With r2SCAN+rVV10, we obtain for the TMA precursor adsorbed on bare Cu(110) (coverage 0.93 × 10¹⁴ cm⁻², molecular state) a shortest bond from adsorbate Al to surface Cu of 2.40 Å, a shortest bond from adsorbate C to surface Cu of 2.12 Å, a largest change in Al-C bond length on adsorption of 0.176 Å and a largest change in C-H bond length on adsorption of 0.018 Å.